According to rev-vdW-DF2, WCl5 adsorbed on bare Co(0001) (coverage 1.19 per nm², intact) has a shortest W_ads–Co_surf bond distance of 2.37 angstrom.